DFT results

Calculations on the (110) cubic ordered Ta0.5Nb0.5W surface (Fm-3m, #225) (11.3 Å thin film) with MS1 yield a WF of 4.67 eV. Calculations on the (001) monoclinic CoZr2Ge surface (P21/m, #11) (13.7 Å thin film) with r2SCAN+rVV10 yield a WF of 2.94 eV. With optB88-vdW, we obtain for the (001) surface of Ba2Si (Pnma) (19.9 Å film) a WF of 2.17 eV. Calculations on the (10-10) rhombohedral InSbTe2 surface (R-3m, #166) (5.1 Å thin film) with PBEsol yield a WF of 4.35 eV. With r²SCAN, we obtain for the (11-20) hexagonal AuTa4C2As surface (P-6m2, #187) (4.8 Å thin film) a WF of 4.12 eV. Calculations on the (100) tetragonal SnGa2In surface (P4/nmm, #129) (4.9 Å thin film) with HSE06 yield a WF of 4.35 eV. With PBEsol, we obtain for the (11-20) surface of Fe3Co2Ni (P3m1) (6.1 Å film) (remark: not the ground state) a WF of 4.31 eV. Calculations on the (100) tetragonal AlNi2Hf2Sb surface (I-42d, #122) (10.5 Å thin film) with PBEsol yield a WF of 4.09 eV.